First-principles data

Q: What does MVS give for SnFeY3 (Pm-3m)?
A: The density of states within about 0.2 eV of the Fermi level is 0.718 states/eV per atom.

Q: What does rVV10 give for C10H22MnN4O16P4 (P-1) (under 5 GPa pressure)?
A: The lowest optical phonon at the zone centre (negative if imaginary) is 64.26 cm⁻¹.

Q: What does DFT-r2SCAN give for Ag3Ca3SbP2 (P-6)?
A: The density is 5.352 g/cm³, the mean distance to the nearest neighbour is 2.813 Å, the lattice constant a is 7.224 Å, the lattice constant c is 4.308 Å and the mean distance from the Sb site to its 9 nearest neighbours is 3.043 Å.

Q: What does M06-SX give for Cd4Mg2Se4TeS (Cm)?
A: The computed band gap is 2.10 eV.

Task: estimate the rVV10 result for CoSrSb (P6_3/mmc) (constrained to the SrPdSb lattice).
Answer: density of states within about 0.2 eV of the Fermi level 1.699 states/eV per atom, spin polarisation near the Fermi level -71.78 % and largest spin moment on one atom 1.238 μB

Q: What does SCAN give for Ga2Pt2ScAl (P-3m1) (constrained to the MgScPt2Ga2 lattice)?
A: The density of states within about 0.2 eV of the Fermi level is 0.385 states/eV per atom.

Q: What does MACE-MPA-0 (machine-learned potential) give for SnCdSeTe (I-4m2)?
A: The formation energy is -0.36 eV/atom.

Task: estimate the PET-OMat-S (machine-learned potential) result for AgPd8 (I4/mmm).
Answer: lowest optical phonon at the zone centre (negative if imaginary) -35.11 cm⁻¹

Task: estimate the HSE06+D3 result for monoclinic As2Te3 ((100) plane strained biaxially by -0.8%).
Answer: computed band gap 0.77 eV
As measured, unstrained As2Te3 (monoclinic, C2/m) has a band gap of 1.0 eV (0 K).

Task: estimate the vdW-DF-C09 result for KNiO6I (P312) (+2.4% uniaxial strain along [0001]).
Answer: electron effective mass 2.90 m_e

Task: estimate the r2SCAN+D3(BJ) result for CdI2-type SiS2 (P-3m1) (+6.75% shear strain between [0001] and [11-20]).
Answer: energy relative to the unstrained cell 2.677 meV/atom and shear stress 0.688 GPa

Q: What does DFT (LDA) give for Ni2Hf3Si3Ge (Cm)?
A: The density of states within about 0.2 eV of the Fermi level is 0.344 states/eV per atom.

Task: estimate the EV93 result for orthorhombic MoSrO3 ((001) plane strained biaxially by -0.8%).
Answer: density of states within about 0.4 eV of the Fermi level 0.392 states/eV per atom

Task: estimate the DFT-HSE06 result for PbCdCs2O4 (P1).
Answer: computed band gap 1.94 eV

Task: estimate the vdW-DF result for LuHBrI (P3m1).
Answer: hole mass (harmonic mean over directions) 2.586 m_e

Task: estimate the HSE12 result for NbAlSr2O6 (P4/mmm) (+2% [001] uniaxial strain).
Answer: computed smallest direct gap 3.019 eV

Q: What does TASK give for Pb2Ge3HgTe6 (C2/m)?
A: The density of states within about 0.4 eV of the Fermi level is 0.263 states/eV per atom.

Task: estimate the DFT-PBEsol result for ordered Rb0.8Cs0.2H (R-3m).
Answer: computed band gap 2.44 eV

Task: estimate the HISS result for Mg3CdHf4Co6 (Pm).
Answer: computed band gap 0.00 eV

Task: estimate the DFT-HSE06 result for Cd2BeSSe2 (Cm).
Answer: formation energy -0.81 eV/atom

Q: What does revM06 give for Zn4As3P5 (P1) (on the lattice of Cd4As3P5)?
A: The computed band gap is 3.30 eV.

Task: estimate the DFT-PBEsol result for BiYO2Se (Cmcm) ((100) plane strained biaxially by +2.4%).
Answer: hole mass (harmonic mean over directions) 0.575 m_e, energy relative to the unstrained cell 9.839 meV/atom and mean in-plane stress, positive in tension 3.587 GPa

Q: What does HSE06+BSE give for BiSr2SbO6 (R-3)?
A: The median energy of the optical transitions is 6.684 eV.

Task: estimate the r2SCAN-L result for Ta2HfSiC4 (R3m) (remark: doubtful: it includes the strain energy of another functional's geometry).
Answer: formation energy -0.38 eV/atom

Task: estimate the DFT-HSE06 result for ordered PuSe0.25S0.75 (Pm-3m) ((001) plane strained biaxially by +0.8%).
Answer: density of states within about 0.2 eV of the Fermi level 0.347 states/eV per atom, spin polarisation near the Fermi level 40.33 % and largest spin moment on one atom 5.125 μB

Task: estimate the rMS-RPBEl result for MnRuRhGe (F-43m) (-3% biaxial strain in the (001) plane).
Answer: density of states within about 0.2 eV of the Fermi level 0.547 states/eV per atom, mean Fermi velocity 2.640 10⁵ m/s, spin polarisation near the Fermi level 93.15 % and largest spin moment on one atom 3.464 μB

Q: What does DFT-PBEsol give for Ga6InN7 (R3m) (-0.5% [1-100] uniaxial strain)?
A: The volume is 11.9 Å³/atom.

Q: What does r2SCAN+rVV10 give for Al3CoY3Si2 (P-62m) ([0001], [1-100] shear strain component = +3%)?
A: The density of states within about 0.2 eV of the Fermi level is 0.263 states/eV per atom, the energy relative to the unstrained cell is 5.680 meV/atom and the shear stress is 3.251 GPa.

Task: estimate the DFT-r2SCAN result for Ga6InSb7 (R3).
Answer: formation energy -0.23 eV/atom

Q: What does optB88-vdW give for Ga2Zn4N (I4_1/amd)?
A: The density of states within about 0.4 eV of the Fermi level is 0.234 states/eV per atom.

Q: What does MACE-MPA-0 (machine-learned potential) give for Sn5Co2Lu4 (C2/m)?
A: The volume is 22.4 Å³/atom.

Task: estimate the DFT-r2SCAN result for Ge2SnSSe2 (C2) (C2 ordered phase, 50% dissimilar pairs).
Answer: computed band gap 0.15 eV